Computed values

According to DD-PBE0 on HSE06 geometries, hafnium-site aluminum adjacent to hafnium-site niobium (Al_Hf–Nb_Hf) in monoclinic hafnium oxide (charge -1, spin 1/2, about C1 symmetry, nucleus: Hf with 7 O at 2.03 to 2.25 Å, 3.38 Å from the atom with the most spin) (remark: hardly checked against measurements for such a metal; the isotropic part lacks core polarization) has a Hf-177 isotropic HFCC of 21.7 MHz and a dipolar ¹⁷⁷Hf hyperfine coupling constant T (A∥ = a_iso + 2T) of 0.49 MHz.